Calculations on an O atom (bonded to 2 In and 1 Ga; 3.08 Å from the defect) at an O vacancy (charge 0; the missing O was bonded to 2 In, 1 Ga and 1 Zn; nearest metals Ga at 1.6 Å, In at 1.9 Å, Zn at 2.0 Å, In at 2.3 Å and In at 3.6 Å) in a-InGaZnO₄ (cooling rate 270 K/ps) with LAK on r²SCAN geometries (remark: such values missed their lab check; a learned potential made the glass) yield a ¹⁷O NMR quadrupolar coupling parameter C_Q of 3.48 MHz.